Calculated properties

| compound | symmetry | method | theoretical band gap [eV] |
|---|---|---|---|
| orthorhombic KBaPSe4 | Pnma, no. 62 | r²SCAN+rVV10 | 1.44 |
| Sc2HfTaN4 | P-6m2 | r2SCAN meta-GGA | 0.00 |